compound	space group	system	functional	remark	result
BiCrS2Br2	Pmm2	two-dimensional crystal, 2 layers thick	r²SCAN	doubtful	E_vac − E_F 6.6 eV
MoCrB4	R-3m	-	SevenNet-l3i5 (machine-learned potential)	-	Hill shear modulus 139.6 GPa; isotropic Young's modulus in the Voigt–Reuss–Hill (VRH) scheme 359.8 GPa; elastic stiffness c11 457.0 GPa; elastic stiffness c12 184.8 GPa; elastic stiffness c13 190.4 GPa; elastic stiffness c33 515.0 GPa